DFT results

tetragonal ordered AlP0.75Sb0.25 (P-4m2) | BEEF-vdW (remark: doubtful) | orientationally averaged effective hole mass (harmonic average): 0.368 mₑ
triclinic Cd2SnPbP3Bi (P1) | MACE-MPA-0 (machine-learned potential) | formation energy: 0.1 eV/atom
rhombohedral Li7TaO6 (R3) | GGA-PBEsol (remark: doubtful) | average electron effective mass: 2.39 mₑ
monoclinic Sr3MoO6 (P21/c), at p = 2 GPa | GGA-PBEsol | volume: 14 Å³/atom
rhombohedral PbRhF6 (R-3m), lattice fixed to that of BaRhF6 | GGA-PBEsol | magnetic moment: 0.1 μB per atom
orthorhombic ordered Mg0.25Cd0.25Hg0.5S (Pmm2), lattice fixed to that of MgCdHg2Se4 | r²SCAN | bulk modulus B0: 31 GPa
TiAlO3 (Pnma) | BEEF-vdW | density of states within about 0.4 eV of the Fermi energy: 0.410 states/eV per atom | electron spin polarization in an energy window around EF: 99.68 % | maximum site-projected spin moment: 0.930 μB
tetragonal Sr3Fe2O4Br2 (I4/mmm) | HSE | magnetic moment: 0.7 μB per atom
trigonal Mo3S3Se2Te (P3m1) | GFN1-xTB (tight binding) (remark: doubtful: it relaxed to a cell whose proportions differ from the given one's by over 8%) | average electron effective mass: 0.86 mₑ
CdLa2MnO6 (R3), R3 order with 43% unlike pairs | HISS (remark: doubtful: it includes the strain energy of another functional's geometry) | energy relative to the ordered R-3 structure: 90.09 meV atom⁻¹
rhombohedral MgSn2Sb2 (R-3m), lattice fixed to that of MgSn2As2 | PBEsol+SOC | density of states within about 0.2 eV of the Fermi energy: 0.309 states/eV per atom
tetragonal Li5PS (P4/mmm) | PBEsol+D3(BJ) | average electron effective mass: 0.52 mₑ
monoclinic TaWTi2C4 (C2/m) | PET-OMat-S (machine-learned potential) | formation energy: -0.6 eV/atom
tetragonal WO3 (P4/nmm), sheared by +0.75% between the [001] and [100] axes | PET-MAD-S 1.6 (machine-learned potential) | E(ε) − E(0): 0.146 meV atom⁻¹ | τ: 0.422 GPa
BaV4O6 (P4/mmm) | r²SCAN | bulk modulus B0: 212 GPa
rhombohedral CaY2ZrO6 (R3), sheared by +4.5% between the [0001] and [11-20] axes | r²SCAN (remark: doubtful) | average electron effective mass: 0.74 mₑ
rhombohedral Fe3CoSi4 (R3), +3.6% biaxial strain in (0001), no Poisson relaxation | WC | density of states within about 0.2 eV of the Fermi energy: 0.801 states/eV per atom | electron spin polarization in an energy window around EF: -15.39 % | maximum site-projected spin moment: 0.773 μB
monoclinic Na2ScTiO4 (P2/m) | r²SCAN | lattice parameter a: 5.363 angstrom | lattice parameter b: 3.098 angstrom | lattice parameter c: 5.689 angstrom | crystallographic density Dx: 3.756 g/cc | average nearest-neighbor distance ⟨dNN⟩: 2.167 angstrom | β angle of the conventional unit cell: 108.5 °
orthorhombic WMn2AlB4 (Pmmm) | PET-OMat-S (machine-learned potential) | formation energy: -0.4 eV/atom
TiVAl (I4mm), on the lattice of CoVAl | TM | magnetic moment: 0.2 μB per atom
hexagonal CuCNS (P63mc), sheared by +3.38% between the [0001] and [11-20] axes | GGA-PBEsol | orientationally averaged effective hole mass (harmonic average): 0.721 mₑ | E(ε) − E(0): 0.531 meV atom⁻¹ | τ: 0.307 GPa
hexagonal IrCu11 (P-62m), +3% equibiaxial strain in (11-20) | GGA-PBEsol | volume: 12 Å³/atom
monoclinic Ca3Cd2AsP3 (Cm) | BEEF-vdW | volume: 24 Å³/atom
tetragonal MgC2 (P42/mnm), +1.6% equibiaxial strain in (001) | MS2 | theoretical electronic band gap: 3.0 eV